First-principles data

We ran PBEsol on ordered Mo0.75W0.25O3 [#8] (biaxial ε∥ = +1.2%, (001) plane) and found that its calculated Eg (direct) is 1.382 eV. We ran HSE06 on LiZrPdIn [#216] (lattice fixed to that of LiTiPdIn) and found that its calculated Eg (direct) is 1.625 eV.